Ga2TeS [R3m]; HSE06+D3; m_e*: 0.20 m0
Mn3FeSn2F12 [C2]; rev-vdW-DF2+U; maximum local spin moment: 4.683 Bohr magnetons
CdPb₄Se₂Te₃ [R3m, #160]; HSE06; V/N: 31.0 Å³ per atom
C₁₀H₁₂Cl₂AgN₄O₂ [P-1, #2]; GAM (remark: doubtful: it includes the strain energy of another functional's geometry); heat of formation: -0.19 eV per atom